Calculated properties

We ran the study of adsorption in BEEF-vdW (on RPBE's structures) on a (001)-oriented surface of Ca4Au5Ge3 (Cm, #8) and found that its BEEF-vdW ensemble spread of the H* binding energy is 0.09 eV, its Bayesian error estimate for the OOH adsorption energy (BEEF-vdW) is 0.50 eV and its σ_BEEF-vdW(ΔE_ads(H) − ΔE_ads(OOH)) is 0.50 eV.

When a (10-11)-oriented surface of Zr2Mn3Ni (R-3m, #166) is calculated with the study of adsorption in BEEF-vdW (on RPBE's structures), the BEEF-vdW ensemble spread of the H* binding energy is 0.08 eV, the Bayesian error estimate for the CH3 adsorption energy (BEEF-vdW) is 0.18 eV and the σ_BEEF-vdW(ΔE_ads(H) − ΔE_ads(CH3)) is 0.14 eV.

We ran the study of adsorption in BEEF-vdW (on RPBE's structures) on a (001)-oriented surface of Nb5Si3 (I4/mcm, #140) and found that its BEEF-vdW ensemble spread of the H* binding energy is 0.07 eV, its Bayesian error estimate for the OH adsorption energy (BEEF-vdW) is 0.25 eV and its σ_BEEF-vdW(ΔE_ads(H) − ΔE_ads(OH)) is 0.21 eV.

We ran the study of adsorption in BEEF-vdW (on RPBE's structures) on the (001) surface of Dy3Ni3Ga8 (Immm) and found that its BEEF-vdW ensemble spread of the H* binding energy is 0.04 eV, its Bayesian error estimate for the CO adsorption energy (BEEF-vdW) is 0.16 eV and its σ_BEEF-vdW(ΔE_ads(H) − ΔE_ads(CO)) is 0.15 eV.

We ran the study of adsorption in BEEF-vdW (on RPBE's structures) on a (010)-oriented surface of Ca2DyPd3 (Cmmm, #65) and found that its BEEF-vdW ensemble spread of the H* binding energy is 0.06 eV, its BEEF-vdW ensemble spread of the S* binding energy is 0.16 eV and its BEEF-vdW ensemble standard deviation of E_ads(H) − E_ads(S) is 0.15 eV.

When the (100) surface of SrMgSn (Pnma) (slab: large) is calculated with the study of adsorption in BEEF-vdW (on RPBE's structures), the BEEF-vdW ensemble spread of the H* binding energy is 0.19 eV.

We ran the study of adsorption in BEEF-vdW (on RPBE's structures) on a (201)-oriented surface of Mg2Pd5Cu (Pbam, #55) (slab: large) and found that its BEEF-vdW ensemble spread of the H* binding energy is 0.13 eV, its BEEF-vdW ensemble spread of the S* binding energy is 0.28 eV and its BEEF-vdW ensemble standard deviation of E_ads(H) − E_ads(S) is 0.18 eV.

We ran the study of adsorption in BEEF-vdW (on RPBE's structures) on the (010) surface of CoPd2Te2 (Ibam) and found that its BEEF-vdW ensemble spread of the H* binding energy is 0.09 eV, its BEEF-vdW ensemble spread of the S* binding energy is 0.12 eV and its BEEF-vdW ensemble standard deviation of E_ads(H) − E_ads(S) is 0.09 eV.